Simulation summary

Au3Cu4CoRu (space group Imm2, no. 44) was studied in PET-OMat-S (machine-learned potential) (remark: doubtful: the cell and its end members may not have kept one structure), where its enthalpy of mixing ΔH_mix from the I4/mmm end members RuCu4Au4 and RuCo4Cu4 equals 27.71 meV/atom.

Within PET-OMat-S (machine-learned potential), RuCo2Cu4Au2 (space group Immm) (remark: doubtful: the cell and its end members may not have kept one structure) is found to have an enthalpy of mixing ΔH_mix from the I4/mmm end members RuCu4Au4 and RuCo4Cu4 of 60.90 meV/atom.

AuCu4Co3Ru (space group Imm2, no. 44) was studied in PET-OMat-S (machine-learned potential) (remark: doubtful: the cell and its end members may not have kept one structure), where its enthalpy of mixing ΔH_mix from the I4/mmm end members RuCu4Au4 and RuCo4Cu4 equals 34.26 meV/atom.